First-principles data

Compound, Case, Theory, Remark, Energy relative to the polar o-phase (Pca2_1) [meV per formula unit]
"cobalt-doped Hf0.5Zr0.5O2, monoclinic P21/c polymorph, 3.12% cation-site substitution, 1.56% of O sites vacant as compensation", "0 GPa, Zr16Hf15CoO63 quasirandom supercell, single configuration", r2SCAN+rVV10, not checked against measurements, -39.3
nonpolar orthorhombic Pbcn polymorph of HfO2 in which La occupies 3.12% of the metal positions and F occupies 1.56% of the anion positions, "0 GPa, Hf31LaO63F quasirandom supercell, single configuration", DFT (r2SCAN), not checked against measurements, 17.1
"Y+Mo co-substituted ZrO2 with the tetragonal P42/nmc structure (cation-site fractions: 12.5% Y, 6.25% Mo)", "0 GPa, Zr26Y4Mo2O64 quasirandom supercell, single configuration", DFT (LDA), the same calculation in r2SCAN+rVV10 missed its lab check, -41.0
ZrO2 with the monoclinic P21/c structure and dual cation substitution by In (12.5%) and Nb (12.5%), "0 GPa, Zr24In4Nb4O64 quasirandom supercell, single configuration", HSE06 on r2SCAN+rVV10 geometries, not checked against measurements, -47.9
"Y+Nb co-substituted ZrO2 with the tetragonal P42/nmc structure (cation-site fractions: 6.25% Y, 6.25% Nb)", "0 GPa, Zr28Y2Nb2O64 quasirandom supercell, single configuration", DFT (PBEsol), the same calculation in r2SCAN+rVV10 missed its lab check, 11.5
"Sc+Nb co-substituted HfO2 with the tetragonal P42/nmc structure (cation-site fractions: 3.12% Sc, 3.12% Nb)", "0 GPa, Hf30ScNbO64 quasirandom supercell, single configuration", r2SCAN+rVV10, this method missed its lab check, 74.8
ZrO2 with the monoclinic P21/c structure and dual cation substitution by Sc (3.12%) and Ta (3.12%), "0 GPa, Zr30ScTaO64 quasirandom supercell, single configuration", DFT (PBEsol), not checked against measurements, -53.6
"HfO2:La,Ti (antipolar Pbca, La = 12.5% of cations, Ti = 6.25% of cations, compensating V_O = 3.12% of O sites)", "0 GPa, Hf26La4Ti2O62 quasirandom supercell, single configuration", HSE06 on r2SCAN+rVV10 geometries, not checked against measurements; the polar phase is strongly distorted, -6.4
Ti-doped antipolar orthorhombic Pbca Hf0.5Zr0.5O2 with 18.8% of the cation sites occupied by Ti, "0 GPa, Hf13Zr13Ti6O64 quasirandom supercell, single configuration", r2SCAN+rVV10, not checked against measurements, -6.7
"antipolar orthorhombic (Pbca) ZrO2 with Al on 6.25% of the cation sites, Ga on 6.25% of the cation sites and compensating vacancies on 3.12% of the O sites", "stress-free, one quasi-random Zr28Al2Ga2O62 cell", HSE06 on r2SCAN+rVV10 geometries, not checked against measurements; the polar phase is strongly distorted, 38.5
"m-ZrO2 (P21/c) with Ge on 6.25% of cation sites, arranged so the dopants fill neighbouring cation planes in turn, the planes normal to the polar phase's b axis", "σ = 0, Zr30Ge2O64 supercell", r2SCAN+rVV10, not checked against measurements, -27.7
P21/c ZrO2, at the equilibrium lattice parameters, HSE06 on r2SCAN+rVV10 geometries, not checked against measurements, -62.7
"antipolar orthorhombic (Pbca) ZrO2 with Ce on 12.5% of the cation sites, with the dopants clustered on neighbouring sites", "σ = 0, Zr28Ce4O64 supercell", HSE06 on r2SCAN+rVV10 geometries, not checked against measurements, -1.0
"aluminum and niobium co-doped o-HfO2 (Pbcn), dopant contents 6.25% Al and 6.25% Nb of cation sites", "0 GPa, Hf28Al2Nb2O64 quasirandom supercell, single configuration", r2SCAN+rVV10, not checked against measurements, 27.3
"gadolinium and tantalum co-doped o-Hf0.5Zr0.5O2 (Pbcn), dopant contents 3.12% Gd and 3.12% Ta of cation sites", "0 GPa, Hf15Zr15GdTaO64 quasirandom supercell, single configuration", r2SCAN+rVV10, not checked against measurements, 81.0
"dysprosium-doped ZrO2, monoclinic P21/c polymorph, 6.25% cation-site substitution, 1.56% of O sites vacant as compensation", "0 GPa, Zr30Dy2O63 quasirandom supercell, single configuration", HSE06 on r2SCAN+rVV10 geometries, not checked against measurements, -55.6
monoclinic (P21/c) HfO2 with Ca on 6.25% of the cation sites and compensating vacancies on 3.12% of the O sites, "stress-free, one quasi-random Hf30Ca2O62 cell", r2SCAN+rVV10, not checked against measurements, -26.4
"Gd,Ti-codoped m-HfO2 (P21/c), 6.25% Gd and 3.12% Ti per cation site, compensating V_O on 1.56% of O sites", "0 GPa, Hf29Gd2TiO63 quasirandom supercell, single configuration", DFT (r2SCAN), not checked against measurements, -54.0
Ba-doped antipolar orthorhombic Pbca ZrO2 with 3.12% Ba on the cation sites and 1.56% charge-compensating O vacancies on the O sites, "0 GPa, Zr31BaO63 quasirandom supercell, single configuration", DFT (PBEsol), not checked against measurements, -11.5
antipolar orthorhombic (Pbca) Hf0.5Zr0.5O2 co-doped with 3.12 cat.% In and 3.12 cat.% Ta, "0 GPa, Hf15Zr15InTaO64 quasirandom supercell, single configuration", DFT (r2SCAN), not checked against measurements, -13.0
antipolar orthorhombic (Pbca) Hf0.25Zr0.75O2 with uncompensated vacancies on 6.25% of the O sites, "stress-free, one quasi-random Zr24Hf8O60 cell", HSE06 on r2SCAN+rVV10 geometries, not checked against measurements, -10.7
"Y+Ta co-substituted Hf0.5Zr0.5O2 with the tetragonal P42/nmc structure (cation-site fractions: 12.5% Y, 12.5% Ta)", "0 GPa, Hf12Zr12Y4Ta4O64 quasirandom supercell, single configuration", DFT (LDA), the same calculation in r2SCAN+rVV10 missed its lab check, -2.1
"Mo-substituted HfO2 in the non-polar orthorhombic Pbcn structure with 12.5% dopant and 6.25% compensating vacancies, both on the cation sublattice", "0 GPa, Hf26Mo4O64 quasirandom supercell, single configuration", HSE06 on r2SCAN+rVV10 geometries, not checked against measurements, -48.3
Pb-doped antipolar orthorhombic Pbca HfO2 with 9.38% Pb on the cation sites and 4.69% charge-compensating O vacancies on the O sites, "0 GPa, Hf29Pb3O61 quasirandom supercell, single configuration", DFT (LDA), not checked against measurements, -3.9